DFT results

Formula	Symmetry	System	Method	Result
Ru	P63/mmc	Nb on Ru's site at the top of the slip by 1/3[-12-10] on (10-10)	r²SCAN	Bader charge of Nb (on the site nearest the fault plane) 1.33 e; distance from Nb to its nearest atom (on the site nearest the fault plane) 2.544 Å; Bader charge of Nb (far from the fault) 1.31 e; distance from Nb to its nearest atom (far from the fault) 2.671 Å; relaxation volume (far from the fault) 4.1 Å³
ScAl3	Pm-3m	Nb_Al at the (111) APB, R = 1/2[1-10]	r²SCAN (VASP)	Bader charge of Nb (on the site nearest the fault plane) -0.5 e; shortest Nb-Al distance (on the site nearest the fault plane) 2.809 Å; displacement of Nb off its site (on the site nearest the fault plane) 0.08 Å; Bader charge of Nb (far from the fault) -0.4 e; shortest Nb-Al distance (far from the fault) 2.827 Å; displacement of Nb off its site (far from the fault) 0.01 Å